First-principles data

crystal  space group  case  theory  remark  result
the fcc Cu(111) / 3 O atoms per nm² / fcc Cu(111) junction  -  listed from the bottom up, close-packed rows parallel, the two leads twinned  PBEsol + Landauer transport  the same calculation in r2SCAN missed its lab check on sharp joins of pure metals; an idealized interface  specific resistance 0.337 fΩ m²; mean electron reflection probability 27.3 %; Landauer conductance per area 0.8101 ×10¹⁵ S/m²
gaseous BiBr2⁺  -  singlet, cation of: bismuth dibromide  ωB97X-D3(BJ)  -  harmonic wavenumber (mode 1 of 3 in ascending order) 85 cm-1; harmonic wavenumber (mode 2 of 3 in ascending order) 279 cm-1; harmonic wavenumber (mode 3 of 3 in ascending order) 286 cm-1
diamond cubic elemental silicon  Fd-3m  substitutional Ga dopant neighboring a substitutional Al dopant (Ga_Si–Al_Si), charge -1, spin 1/2, about C3v symmetry, nucleus: Si with 4 Si at 2.35 to 2.36 Å, 7.85 Å from the atom with the most spin, mean of 3 alike  DD-PBE0 on HSE06 geometries  -  net spin on the atom (in its Voronoi cell) 0.010 electrons
SiN(CH3)2 adsorbed on the Mo(111) surface  -  -  r²SCAN+rVV10//rev-vdW-DF2  the same calculation in rev-vdW-DF2 missed its lab check  formation energy (against CH4(g), NH3(g), SiH4(g) and H2(g)) -0.97 eV
diamond (carbon)  -  substitutional Ti dopant (Ti_C), charge -1, spin 1/2, about D2d symmetry  DD-PBE0 on HSE06 geometries  -  net spin on all the C atoms 0.29 electrons; net spin on all the Ti atoms 0.71 electrons
CH2CNC adsorbed on the Al-terminated RuAl(100) surface  -  -  rev-vdW-DF2  this method missed its lab check  formation energy (against CH4(g), NH3(g) and H2(g)) 5.30 eV
F substituting for O at the 180° domain wall on (010) in ferroelectric orthorhombic (Pca2_1) Hf0.5Zr0.5O2  -  with the tetragonal pattern kept and the polar layers in register, cations ordered in planes that alternate along c, charge +1, defect at (0.25, 0.75, 0.25) of the non-polar parent's cell, 3-fold O site, one defect per 53 Å² of wall, wall moving with oxygen staying in its cation tetrahedron  HSE06 on r²SCAN+rVV10 geometries  not checked against measurements  barrier for the same area of wall without the defect 0.145 eV
CaCu2Ge2  I4/mmm  r2SCAN structure  r²SCAN with spin–orbit coupling + Boltzmann transport with a constant mean free path  not checked against measurements  transverse orbital magnetoresistance Δρ/ρ (averaged over three axes, with field times mean free path at 100 T nm) 0.61 %; transverse orbital magnetoresistance Δρ/ρ (averaged over three axes, with field times mean free path at 1000 T nm) 21 %; longitudinal orbital magnetoresistance Δρ/ρ (averaged over three axes, with field times mean free path at 100 T nm) 0.20 %; longitudinal orbital magnetoresistance Δρ/ρ (averaged over three axes, with field times mean free path at 1000 T nm) 8.1 %
O vacancy close to the o-Hf0.5Zr0.5O2(100)/a-SiO2 heterointerface  -  1.9 Å into the amorphous SiO2 from interface 1, at a site bonded to 2 Si  TASK  one site in one model; a metastable level in HSE06; the same calculation in HSE06 missed its lab check  transition level above valence band of orthorhombic Hf0.5Zr0.5O2 (+1/0) 0.24 eV
unsupported (001) nanosheet of 6 cation layers taken from the θ polymorph of Al2O3 (C2/m)  -  indexed on a 11.8 × 2.9 × 5.6 Å cell, 2×1 cell, with 2 H2O taken up on each face per 34 Å² cell  r²SCAN+rVV10  not checked against measurements  mean cation Bader charge in cation layer 1 (counted from the surface, mean of both faces) 2.50 e; mean cation Bader charge in cation layer 2 (counted from the surface, mean of both faces) 2.50 e; mean cation Bader charge in cation layer 3 (counted from the surface, mean of both faces) 2.50 e
free pair of neutral calcium and rhenium atoms  -  lowest electronic state found, relative to the separate atoms  scalar-relativistic Hartree-Fock  not checked against measurements; lacks spin-orbit coupling, which matters here  interaction energy (1 Å apart) 147.8 eV; interaction energy (1.1 Å apart) 95.91 eV; interaction energy (1.2 Å apart) 63.87 eV; interaction energy (1.3 Å apart) 42.89 eV; interaction energy (1.4 Å apart) 29.15 eV; interaction energy (1.5 Å apart) 20.26 eV
amorphous multicomponent oxide with In, Ga and Zn cations in a mole ratio of 2:1:2  -  In atom (neighbours O at 2.11, 2.19, 2.24, 2.26 and 2.27 Å; H at 1.86 Å; nearest metal In at 3.26 Å; 1.86 Å from the defect) at interstitial H (charge -1; as H on metal; nearest metals In at 1.9 Å, In at 2.0 Å, Zn at 3.1 Å, Zn at 3.3 Å and Zn at 3.5 Å)  r2SCAN  such values missed their lab check, which had only other elements; a learned potential made the glass; usually not the lowest form at this charge; includes a lasting rearrangement of the glass; the sign means little, as η is near 1  quadrupole coupling C_Q of ¹¹⁵In 119 MHz; field-gradient asymmetry η 0.90